DFT results

Formula, Case, Method, Remark, Segregation energy ΔE_seg from a bulk Cu substitutional site (negative if bound) [eV]
Ni at the Σ9 (111)/(-1-15)[1-10] asymmetric tilt grain boundary in fcc Cu, "substituting for Cu 2.7 Å from the boundary plane, one solute atom per 1.00 nm²", r²SCAN, this method missed its lab check, 0.01